First-principles data

vdW-DF-cx gives In2Ge2S7 (space group C2/m) a volume per atom of 25 A^3/atom.
HSE predicts that ordered Ba0.25Ca0.75O (space group Cmmm) has a volume per atom of 16 A^3/atom.
r²SCAN gives Ti3Mo2Pt (space group P4/mmm) (under 4 GPa) a volume per atom of 15 A^3/atom.
rVV10 gives GaSF (space group R3m) (under 8 GPa) a volume per atom of 17 A^3/atom.
BEEF-vdW predicts that PtNb2S4Se2 (space group C2/m) has a volume per atom of 22 A^3/atom.
OFR2 gives Sc2GaS (space group C2/m) a volume per atom of 19 A^3/atom.
r²SCAN predicts that InGa2Al3As6 (space group P3m1) has a volume per atom of 24 A^3/atom.
PET-MAD-S 1.6 (machine-learned potential) predicts that YNiIn (space group P-62m) has a volume per atom of 20 A^3/atom.